KLiHfF6 in P-31c / r2SCAN meta-GGA / mean force-constant self-term for K: 41 N/m / mean force-constant self-term for Li: 50 N/m / mean force-constant self-term for Hf: 526 N/m / mean force-constant self-term for F: 121 N/m
KSr$_4$B$_3$O$_9$ in Ama2 / r2SCAN meta-GGA / mean force-constant self-term for K: 39 N/m / mean force-constant self-term for Sr: 136 N/m / mean force-constant self-term for B: 600 N/m / mean force-constant self-term for O: 282 N/m
CaMg2Al2N4 in Cm / r2SCAN meta-GGA / mean force-constant self-term for Ca: 106 N/m / mean force-constant self-term for Mg: 209 N/m / mean force-constant self-term for Al: 329 N/m / mean force-constant self-term for N: 257 N/m
arsenopyrite-type iridium pernitride / r2SCAN meta-GGA / mean force-constant self-term for Ir: 640 N/m / mean force-constant self-term for N: 406 N/m